DFT results

With LAK on r²SCAN geometries, we obtain for an O atom (bonded to 1 In and 2 Ga; 2.95 Å from the defect) at an O vacancy holding two H (charge 0; as two H on metals; the missing O was bonded to 1 In and 3 Zn; nearest metals Zn at 1.9 Å, In at 2.0 Å, Zn at 2.1 Å, Zn at 2.9 Å and Zn at 3.1 Å) in amorphous InGaZnO4 of low density (4.75 g/cm³) (remark: such values missed their lab check; a learned potential made the glass) a C_Q(¹⁷O) of 5.74 MHz.
With LAK on r²SCAN geometries, we obtain for an O atom (bonded to 3 In and 1 Ga; 3.72 Å from the defect) at interstitial H (charge +1; as a hydroxyl; nearest metals Zn at 2.4 Å, In at 2.5 Å, In at 2.8 Å, In at 3.0 Å and In at 3.1 Å) in amorphous indium gallium zinc oxide with an atomic ratio of In:Ga:Zn = 5:1:3 (remark: such values missed their lab check; a learned potential made the glass; the sign means little, as η is near 1) a C_Q(¹⁷O) of -2.49 MHz.
With r²SCAN with semicore states, we obtain for an O atom (bonded to 2 In and 1 Ga at 1.80 to 2.12 Å) in amorphous indium gallium zinc oxide with an atomic ratio of In:Ga:Zn = 3:1:1 (defect-free, melt-quenched sample 1) (remark: such values missed their lab check; a learned potential made the glass) a C_Q(¹⁷O) of 5.31 MHz.
With LAK on r²SCAN geometries, we obtain for an O atom (bonded to 1 Ga and 2 Zn; 3.22 Å from the defect) at an O vacancy (charge +2; the missing O was bonded to 2 Ga and 2 Zn; nearest metals Zn at 2.4 Å, Ga at 2.4 Å, Zn at 2.5 Å, Ga at 3.0 Å and Zn at 3.1 Å) in amorphous indium gallium zinc oxide with an atomic ratio of In:Ga:Zn = 1:3:6 (remark: such values missed their lab check; a learned potential made the glass) a C_Q(¹⁷O) of 4.59 MHz.
With LAK on r²SCAN geometries, we obtain for an O atom (bonded to 2 In and 2 Zn; 3.14 Å from the defect) at an O vacancy holding two H (charge 0; as two H on metals; the missing O was bonded to 4 In; nearest metals In at 1.9 Å, In at 2.2 Å, In at 2.4 Å, In at 2.4 Å and Ga at 3.4 Å) in amorphous indium gallium zinc oxide with an atomic ratio of In:Ga:Zn = 3:1:2 (remark: such values missed their lab check; a learned potential made the glass) a C_Q(¹⁷O) of 1.94 MHz.
Calculations on an O atom (bonded to 2 In and 1 Ga at 1.82 to 2.15 Å) (the lower in coupling of 2 such) in indium gallium oxide (amorphous, 1 In per 1 Ga) (defect-free, melt-quenched sample 1) with LAK on r²SCAN geometries (remark: such values missed their lab check; a learned potential made the glass) yield a C_Q(¹⁷O) of 4.57 MHz.
With LAK on r²SCAN geometries, we obtain for an O atom (bonded to 2 In and 1 Ga; 3.62 Å from the defect) at an O vacancy holding one H (charge +1; as H on metal; the missing O was bonded to 2 In and 1 Ga; nearest metals In at 2.0 Å, In at 2.1 Å, Ga at 3.0 Å, In at 3.3 Å and Zn at 3.3 Å) in amorphous In-Ga-Zn oxide (In:Ga:Zn = 1:2:1) (remark: such values missed their lab check; a learned potential made the glass) a C_Q(¹⁷O) of 4.43 MHz.
Calculations on an O atom (bonded to 4 In; 3.40 Å from the defect) at an O vacancy holding one H (charge -1; as H on metal; the missing O was bonded to 4 In; nearest metals In at 1.7 Å, In at 2.2 Å, In at 2.3 Å, In at 2.6 Å and In at 3.7 Å) in amorphous In-Ga-Zn oxide (In:Ga:Zn = 5:1:6) with r2SCAN meta-GGA (remark: such values missed their lab check; a learned potential made the glass; it may ionize in a larger cell; metals trap two of the electrons, and in HSE06 such forms are almost never as stable as charge +1) yield a C_Q(¹⁷O) of -1.38 MHz and an EFG asymmetry parameter η of 0.74.
Calculations on an O atom (bonded to 2 In and 1 Zn; 3.34 Å from the defect) at interstitial H (charge +1; as a hydroxyl; nearest metals In at 2.6 Å, Zn at 2.7 Å, In at 2.7 Å, In at 2.7 Å and In at 2.8 Å) in amorphous indium gallium zinc oxide with an atomic ratio of In:Ga:Zn = 2:1:2 with LAK on r²SCAN geometries (remark: such values missed their lab check; a learned potential made the glass) yield a C_Q(¹⁷O) of 3.85 MHz.
With HSE06 on r²SCAN geometries, we obtain for an O atom (bonded to 3 In and 1 Ga; 3.83 Å from the defect) at an O vacancy holding two H (charge +2; as one H on metal and a hydroxyl; the missing O was bonded to 4 In; nearest metals In at 2.1 Å, In at 2.3 Å, In at 2.6 Å, In at 2.6 Å and In at 3.3 Å) in amorphous indium gallium zinc oxide with an atomic ratio of In:Ga:Zn = 4:2:3 (remark: such values missed their lab check; a learned potential made the glass) a C_Q(¹⁷O) of -2.45 MHz.